Calculated properties

Within a collision-limit estimate on ωB97M-V//PBE0-D3(BJ) with Lindemann falloff, the gas-phase reaction Al(CH3)2F → Al(CH3)F + CH3 (remark: not checked against measurements) is found to have a log10(k_max / s⁻¹) at 300 °C in 100 Pa N2, with k_max an upper bound on the rate constant of -14.7.
Within a collision-limit estimate on CCSD(T)//PBE0-D3(BJ) with Lindemann falloff, the gas-phase reaction ZrCl4 → ZrCl3 + Cl (remark: not checked against measurements) is found to have a log10(k_max / s⁻¹) at 300 °C in 100 Pa N2, with k_max an upper bound on the rate constant of -25.7.
the gas-phase reaction cyclo[CH(CH2CH3)CH2CH2CH2CH2] → cyclo[CH(CH2)CH2CH2CH2CH2] + CH3 was studied in a collision-limit estimate on ωB97M-V//PBE0-D3(BJ) with Lindemann falloff (remark: not checked against measurements), where its log10(k_max / s⁻¹) at 300 °C in 100 Pa N2, with k_max an upper bound on the rate constant equals -14.8.
Within a collision-limit estimate on PBE0-D3(BJ) with Lindemann falloff, the gas-phase reaction TiF3 → TiF2 + F (remark: not checked against measurements) is found to have a log10(k_max / s⁻¹) at 300 °C in 100 Pa N2, with k_max an upper bound on the rate constant of -40.4.
the gas-phase reaction Al(C2H5)2Cl → Al(C2H5)2 + Cl was studied in a collision-limit estimate on r2SCAN-D4//PBE0-D3(BJ) with Lindemann falloff (remark: not checked against measurements), where its log10(k_max / s⁻¹) at 300 °C in 100 Pa N2, with k_max an upper bound on the rate constant equals -29.2.
Within a collision-limit estimate on r2SCAN-D4//PBE0-D3(BJ) with Lindemann falloff, the gas-phase reaction MoHCp(CO)3 → MoCp(CO)3 + H (remark: not checked against measurements) is found to have a log10(k_max / s⁻¹) at 300 °C in 100 Pa N2, with k_max an upper bound on the rate constant of -8.9.
the gas-phase reaction AlHBr2 → AlHBr + Br was studied in a collision-limit estimate on ωB97M-V//PBE0-D3(BJ) with Lindemann falloff (remark: not checked against measurements), where its log10(k_max / s⁻¹) at 300 °C in 100 Pa N2, with k_max an upper bound on the rate constant equals -24.9.
Within a collision-limit estimate on CCSD(T)//PBE0-D3(BJ) with Lindemann falloff, the gas-phase reaction CH3CH(OH)CH2NCH2 → CH3CHOH + CH2NCH2 (remark: not checked against measurements) is found to have a log10(k_max / s⁻¹) at 300 °C in 100 Pa N2, with k_max an upper bound on the rate constant of -9.0.